First-principles data

G0W0@ωB97X-D3(BJ)//ωB97X-D3(BJ) run on gaseous SnMe3Ph, name: trimethyl(phenyl)tin (remark: not checked against measurements) finished: binding energy of occupied level 8 counted down from the HOMO, degenerate levels counted once = 14.1 eV, binding energy of occupied level 9 counted down from the HOMO, degenerate levels counted once = 14.3 eV, binding energy of occupied level 10 counted down from the HOMO, degenerate levels counted once = 14.8 eV, binding energy of occupied level 11 counted down from the HOMO, degenerate levels counted once = 14.9 eV, binding energy of occupied level 12 counted down from the HOMO, degenerate levels counted once = 15.5 eV, binding energy of occupied level 13 counted down from the HOMO, degenerate levels counted once = 17.1 eV
G0W0@ωB97X-D3(BJ)//ωB97X-D3(BJ) run on gaseous GaMe2(NSi2H6), name: (disilylamido)dimethylgallium (remark: not checked against measurements) finished: binding energy of occupied level 8 counted down from the HOMO, degenerate levels counted once = 13.2 eV, binding energy of occupied level 9 counted down from the HOMO, degenerate levels counted once = 14.1 eV, binding energy of occupied level 10 counted down from the HOMO, degenerate levels counted once = 14.2 eV, binding energy of occupied level 11 counted down from the HOMO, degenerate levels counted once = 14.8 eV, binding energy of occupied level 12 counted down from the HOMO, degenerate levels counted once = 17.1 eV, binding energy of occupied level 13 counted down from the HOMO, degenerate levels counted once = 18.1 eV
G0W0@ωB97X-D3(BJ)//ωB97X-D3(BJ) run on gaseous Ga(acac)3, name: tris(acetylacetonato)gallium (remark: not checked against measurements) finished: binding energy of occupied level 8 counted down from the HOMO, degenerate levels counted once = 12.5 eV, binding energy of occupied level 9 counted down from the HOMO, degenerate levels counted once = 12.8 eV, binding energy of occupied level 10 counted down from the HOMO, degenerate levels counted once = 13.4 eV, binding energy of occupied level 11 counted down from the HOMO, degenerate levels counted once = 13.6 eV, binding energy of occupied level 12 counted down from the HOMO, degenerate levels counted once = 14.2 eV, binding energy of occupied level 13 counted down from the HOMO, degenerate levels counted once = 14.3 eV
G0W0@ωB97X-D3(BJ)//ωB97X-D3(BJ) run on gaseous GaMe2(NMe2), name: (dimethylamido)dimethylgallium (remark: not checked against measurements) finished: binding energy of occupied level 8 counted down from the HOMO, degenerate levels counted once = 15.2 eV, binding energy of occupied level 9 counted down from the HOMO, degenerate levels counted once = 16.0 eV, binding energy of occupied level 10 counted down from the HOMO, degenerate levels counted once = 19.8 eV, binding energy of occupied level 11 counted down from the HOMO, degenerate levels counted once = 21.8 eV, binding energy of occupied level 12 counted down from the HOMO, degenerate levels counted once = 22.6 eV, binding energy of occupied level 13 counted down from the HOMO, degenerate levels counted once = 25.2 eV
G0W0@ωB97X-D3(BJ)//ωB97X-D3(BJ) run on gaseous AlMe3(SMe2), name: (dimethyl sulfide)trimethylaluminium (remark: not checked against measurements) finished: binding energy of occupied level 8 counted down from the HOMO, degenerate levels counted once = 15.6 eV, binding energy of occupied level 9 counted down from the HOMO, degenerate levels counted once = 16.2 eV, binding energy of occupied level 10 counted down from the HOMO, degenerate levels counted once = 20.6 eV, binding energy of occupied level 11 counted down from the HOMO, degenerate levels counted once = 21.1 eV, binding energy of occupied level 12 counted down from the HOMO, degenerate levels counted once = 23.7 eV, binding energy of occupied level 13 counted down from the HOMO, degenerate levels counted once = 26.0 eV
G0W0@ωB97X-D3(BJ)//ωB97X-D3(BJ) run on gaseous SnCl4(thf), name: tetrachloro(tetrahydrofuran)tin (remark: not checked against measurements) finished: binding energy of occupied level 8 counted down from the HOMO, degenerate levels counted once = 13.2 eV, binding energy of occupied level 9 counted down from the HOMO, degenerate levels counted once = 13.6 eV, binding energy of occupied level 10 counted down from the HOMO, degenerate levels counted once = 13.8 eV, binding energy of occupied level 11 counted down from the HOMO, degenerate levels counted once = 14.2 eV, binding energy of occupied level 12 counted down from the HOMO, degenerate levels counted once = 15.2 eV, binding energy of occupied level 13 counted down from the HOMO, degenerate levels counted once = 16.0 eV